Computed values

Compound	Space group	System	Functional	Remark	Result
gaseous Ni(OAc)	-	name: (acetato)nickel	binary-encounter-Bethe (BEB) theory on G0W0 levels//ωB97X-D3(BJ)	not checked against measurements	8 eV total electron ionisation (EI) cross-section 0.00404 Å²; 10 eV total electron ionisation (EI) cross-section 0.214 Å²; 12 eV total electron ionisation (EI) cross-section 0.745 Å²; 15 eV total electron ionisation (EI) cross-section 1.90 Å²; 20 eV total electron ionisation (EI) cross-section 4.31 Å²; 30 eV total electron ionisation (EI) cross-section 7.90 Å²
Ge solute at the Σ5(310)[001] STGB in fcc Ir	-	one solute atom per 0.94 nm²	r2SCAN	this method missed its lab check	minimum segregation energy over all sites, relative to a substitutional site in bulk Ir (negative if bound) -0.86 eV
gallium vacancy near the interface of an Al2O3 layer on the Ga-terminated GaAs(001) surface	-	0.8 Å into the GaAs from interface 1, the upper cation-terminated (001) face of GaAs against Al2O3, at a site bonded to 2 As + 2 O	HSE06	one site in one model; this method missed its lab check	isotropic part of the 75As hyperfine tensor at the atom with the largest spin, charge state 0 163.2 MHz
asymmetric 52.2° Σ75 (3 -4 0)/(2 -11 10) grain boundary of CsCl-type NiAl with interstitial oxygen	-	site ranked 128 of 141 from the most stable by a learned potential, 0.81 solute atoms per nm²	RPBE	not checked against measurements; counted from an added atom in the bulk, though it's lower there on a host's site; may depend on the cell's size	segregation energy from an interstitial site in bulk NiAl (negative if bound) -0.12 eV
gaseous C2F5Cl	-	name: chloropentafluoroethane	G0W0@ωB97X-D3(BJ)//ωB97X-D3(BJ)	-	electron binding energy of occupied level 7, numbered downward from the highest with degenerate levels taken together 17.8 eV; electron binding energy of occupied level 8, numbered downward from the highest with degenerate levels taken together 19.4 eV
AlAs (F-43m) with Ge replacing 3.12% of the Al atoms (6.8×10²⁰ cm⁻³)	-	periodic array of neutral dopants, at the undoped r2SCAN lattice, no spin-orbit coupling	HSE06 on r2SCAN geometries	not checked against measurements	calculated intrinsic band gap of the host material 2.086 eV
a-In–Ga–Zn–O with cation ratio In:Ga:Zn = 5:1:6	-	O atom (bonded to 2 In and 2 Zn at 2.04 to 2.24 Å), defect-free, quenched sample 5	r2SCAN	such values missed their lab check; a learned potential made the glass	oxygen-17 quadrupolar coupling C_Q -2.35 MHz; asymmetry parameter of the nuclear quadrupole interaction 0.27
heavily cadmium-doped BAs (F-43m, 1.1×10²¹ dopant atoms/cm³ on 3.12% of the boron sites)	-	periodic array of neutral dopants, at the undoped r2SCAN lattice, no spin-orbit coupling	TASK on r2SCAN geometries	not checked against measurements	penetration of the Fermi level into the valence band 0.363 eV; depth of EF below the CB edge 1.640 eV
amorphous In-Ga oxide (In:Ga = 3:1)	-	In atom (bonded to 4 O at 2.03 to 2.09 Å), defect-free, quenched sample 8	HSE06 on r2SCAN geometries	such values missed their lab check, which had only other elements; a learned potential made the glass	¹¹⁵In NMR quadrupolar coupling parameter C_Q 234 MHz
sublimation 1/2 Pb2(hmds)2(OiPr)2(s) → PbC9H25NOSi2(g)	-	molecular crystal, space group P-1, 1 formula unit per primitive cell	rev-vdW-DF2	this method missed its lab check on differences between like compounds	ΔE_ZPE (gas minus crystal) -2.4 kJ mol⁻¹
Ni2Si	No. 62	Cl_{i}, most stable site, Cl next to 4 Ni and 2 Si, Cl taken from HCl with release of H2	r2SCAN+rVV10 on rescaled r2SCAN geometries	not checked against measurements; the small cell strains the interstitial, raising its energy	solution energy without ZPE correction 6.90 eV; solution energy with zero-point vibrational energy (ZPVE) evaluated at the r2SCAN level 6.90 eV
one H atom in Cu(110) (substitutional site, top surface layer)	-	H sits at the side of the vacancy, whose formation is included	rev-vdW-DF2	metastable, as the impurity lies lower away from the site	z(H) − z(top atoms of clean surface) 0.11 Å; deviation of the hydrogen atom from the regular lattice position 1.92 Å; nearest-neighbor H–Cu distance 1.72 Å; Bader charge on H -0.23 e; max. host atom displacement 0.08 Å